DFT results

Task: estimate the GFN1-xTB (tight binding) result for ordered In0.5Ga0.5N [P3m1].
Answer: mean atomic volume 15.0 Å3/atom

Task: estimate the PBE result for Al3YLa2O9 [Cmmm] (+3.6% biaxial strain in (001), no Poisson relaxation).
Answer: E_strained − E_unstrained 35.25 meV per atom and mean in-plane normal stress in the tension-positive convention 13.63 GPa

Q: What does PBE give for Ca2TiSnO6 [Fm-3m] (on the lattice of Sr2TiSnO6) (remark: doubtful)?
A: The directional harmonic mean hole mass ⟨1/mh*⟩⁻¹ is 1.132 m₀.

Task: estimate the PBEsol result for HfBa2O4 [I4/mmm].
Answer: c33 207.6 GPa and c44 45.92 GPa

Q: What does PBE+D3(BJ) give for Ga8Te3Se3S2 [P3m1]?
A: The a-axis lattice constant is 3.851 Å, the length of lattice vector c is 32.05 Å, the ρ is 5.009 g/cm^3 and the average nearest-neighbour interatomic distance is 2.479 Å.

Q: What does vdW-DF-cx give for a two-dimensional (2D) nanosheet of tin(II) iodide (SnI2)?
A: The conduction band minimum below the vacuum level is 3.46 eV.

Task: estimate the PBE result for NiPt2CoSi4 [Pm] ((001) plane strained biaxially by +1.5%).
Answer: a-axis lattice constant 5.454 Å, unit-cell edge length b 3.479 Å, length of lattice vector c 5.829 Å, ρ 9.310 g/cm^3, average nearest-neighbour interatomic distance 2.333 Å and minimum first-shell distance around Co 2.293 Å

Q: What does PBEsol give for a two-dimensional (2D) nanosheet of tungsten disulfide (WS2) (isotropic in-plane strain of -0.5%)?
A: The computed energy band gap is 1.99 eV.

Q: What does WC give for Nb4HfC2N3 [R3m] (under 8 GPa pressure)?
A: The DOS near EF (about ±0.2 eV) is 0.318 states/eV per atom.

Q: What does rev-vdW-DF2 give for WSeTe [P-6m2] ((0001) plane strained biaxially by -0.5%)?
A: The relative change in the (0001) interplanar spacing is 0.237 %.

Q: What does MACE-MPA-0 (machine-learned potential) give for Cu3Ag3Sn2 [R3m]?
A: The c11 is 94.85 GPa, the c12 is 102.3 GPa, the c13 is 67.93 GPa, the c33 is 123.1 GPa and the c44 is -43.66 GPa.

Task: estimate the GFN1-xTB (tight binding) result for TiO2-II [Pbcn] (-1% uniaxial strain along [010]).
Answer: directional harmonic mean hole mass ⟨1/mh*⟩⁻¹ 1.027 m₀, E_strained − E_unstrained 0.565 meV per atom and uniaxial stress (tension positive) -1.867 GPa
As measured, unstrained TiO2 (anatase, I41/amd) has a hole mass of 0.8 m_e.

Task: estimate the r2SCAN result for Lu2MgO4 [I4/mmm] (at the lattice parameters of MgLa2O4).
Answer: average nearest-neighbour interatomic distance 2.095 Å and mean distance d_avg of the 9 nearest atoms from the Lu site 2.651 Å

Q: What does PBE give for PdAg2Cu3Sn2 [Pm]?
A: The a-axis lattice constant is 5.061 Å, the unit-cell edge length b is 4.590 Å, the length of lattice vector c is 5.693 Å, the ρ is 9.420 g/cm^3, the average nearest-neighbour interatomic distance is 2.771 Å and the lattice parameter β (conventional cell) is 91.03 deg.

Q: What does r2SCAN give for a two-dimensional (2D) nanosheet of molybdenum disulfide (MoS2) (isotropic in-plane strain of +2.4%)?
A: The average nearest-neighbour interatomic distance is 2.425 Å, the distance between the outermost atomic planes is 3.059 Å, the minimum first-shell distance around S is 2.425 Å and the maximum first-shell bond length around sulfur is 2.425 Å.

Task: estimate the r2SCAN result for V2TiZrN4 [P2/m] (+2.4% biaxial strain in (001), no Poisson relaxation) (remark: doubtful).
Answer: average nearest-neighbour interatomic distance 2.141 Å, minimum first-shell distance around Zr 2.224 Å and maximum first-shell bond length around zirconium 2.229 Å

Q: What does AM05 give for Mg2SnZnO4 [I4mm]?
A: The computed energy band gap is 1.63 eV.

Task: estimate the HSE06 result for GaCuCl4 [Cmmm].
Answer: computed minimum direct band gap 1.462 eV

Q: What does vdW-DF-cx give for spinel copper(II) gallate (remark: not the ground state)?
A: The magnetic moment is 0.00 Bohr magnetons per atom.

Q: What does SevenNet-l3i5+D3(BJ) (machine-learned potential) give for willemite-II Si3N4 [I-43d] (+1% biaxial strain in the (111) plane, other dimensions held)?
A: The E_strained − E_unstrained is 3.887 meV per atom and the mean in-plane normal stress in the tension-positive convention is 6.370 GPa.

Task: estimate the PBEsol result for InAlO3 [R32].
Answer: electron effective mass m* 0.26 m₀

Q: What does PBEsol give for Cu3Ir3V2 [P-4m2] (under 5 GPa pressure)?
A: The magnetic moment is 0.16 Bohr magnetons per atom.

Q: What does PBEsol give for MnCuRbS2 [I-4m2]?
A: The mean atomic volume is 20.2 Å3/atom.

Q: What does rigid-ion Morse (force field) give for MgZn2O3 [P-3m1] (at 6 GPa)?
A: The mean atomic volume is 8.9 Å3/atom.

Q: What does SCAN give for TiTaSi2 [P21/m] (remark: doubtful: it includes the strain energy of another functional's geometry)?
A: The formation energy from the elements is -0.57 eV/atom.

Task: estimate the PBEsol result for Cd2Zn2Se3Te [Cm] (-4.5% biaxial strain in the (001) plane, other dimensions held).
Answer: E_strained − E_unstrained 43.99 meV per atom and mean in-plane normal stress in the tension-positive convention -6.355 GPa

Q: What does TPSS give for antiperovskite CdCNi3 [Pm-3m]?
A: The DOS near EF (about ±0.2 eV) is 0.821 states/eV per atom.

Q: What does GLLB-SC give for NbTaLi2O6 [R3] ((11-20) plane strained biaxially by +1.5%)?
A: The computed minimum direct band gap is 5.928 eV.

Q: What does PBE+U give for Mn3SnNa2O8 [Cmc21]?
A: The maximum local spin moment is 3.900 μB.

Q: What does rev-vdW-DF2 give for ordered MoSe0.5Te1.5 [P-6m2] (ordered P3m1 structure with 15% unlike-atom pairs)?
A: The formation energy from the elements is -0.31 eV/atom.

Q: What does PBE+D3(BJ) give for cubic perovskite cesium magnesium fluoride (at the lattice parameters of RbMgF3) (remark: doubtful)?
A: The directional harmonic mean hole mass ⟨1/mh*⟩⁻¹ is 1.161 m₀.

Q: What does HSE06@PBE give for Ge2Bi2Te5 [Cm] ((001) plane strained biaxially by -1.6%) (remark: doubtful: the k-points may have missed a band edge, or a crossing of bands)?
A: The computed minimum direct band gap is 0.508 eV.